Simulation summary

crystal, system, method, remark, log10(A/s⁻¹) at 25 °C (ZPE term included in A), "log₁₀ k (k in s⁻¹, from the reactant complex, 400 °C)", "log10 per-bond rate (s⁻¹, equilibrated with 1 bar of gas, 400 °C)", log10(A/s⁻¹) at 400 °C (ZPE term included in A), "log₁₀ k (k in s⁻¹, from the reactant complex, 900 °C)", "log10 per-bond rate (s⁻¹, equilibrated with 1 bar of gas, 900 °C)"
porous organosilicate glass (SiCOH) with two methyl groups to three Si (modelled as Si27C18O45H54), "reaction Si-O + H2O → Si-OH + H-O of one molecule with one Si-O bond, at one 1.61 Å bond picked for a low transition state, with the attacked Si bonded to 4 O, and the leaving O to 2 Si at an angle of 133° to the bond", transition-state theory on r2SCAN+rVV10, not checked against measurements; the glass is a bond-switching model; no tunnelling or back reaction, 12.1, 1.1, -2.1, 11.2, 5.1, 1.1
phosphosilicate glass with one P to eight Si (modelled as Si32P4O74), "reaction Si-O + HBr → Si-Br + H-O of one molecule with one Si-O bond, at one 1.63 Å bond picked for a low product, with the attacked Si bonded to 4 O, and the leaving O to 2 Si at an angle of 137° to the bond", transition-state theory on r2SCAN+rVV10, "not checked against measurements; the glass is a bond-switching model; rough, as the saddle's unstable mode wasn't resolved; no tunnelling or back reaction", 9.9, -9.7, -12.7, 10.3, -1.1, -5.2
"amorphous Si₃₆N₂₂C₂₈H₅₄ (SiCN:H, [H] = 39 at.%)", "reaction Si-N + HF → Si-F + H-N of one molecule with one Si-N bond, one typical site, r(Si–N) = 1.77 Å, CN of attacked Si = 1 N + 3 C, CN of leaving N = 3 Si, θ(Si–N–Si) = 113°, 119° from the reacting bond", transition-state theory on r2SCAN+rVV10, not checked against measurements; the glass is a bond-switching model; the highest of 2 saddles; no tunnelling or back reaction, 12.3, 1.3, -1.3, 12.2, 5.9, 1.6
amorphous SiO₂ network, "reaction Si-O + CH3OH → Si-OCH3 + H-O of one molecule with one Si-O bond, for one 1.62 Å Si–O bond selected for low product energy, attacked Si coordinated by 4 O, leaving O by 2 Si, Si–O–Si angle 143°", transition-state theory on r2SCAN+rVV10, not checked against measurements; a learned potential made the glass; no tunnelling or back reaction, 14.4, 5.5, 0.1, 13.4, 8.5, 2.2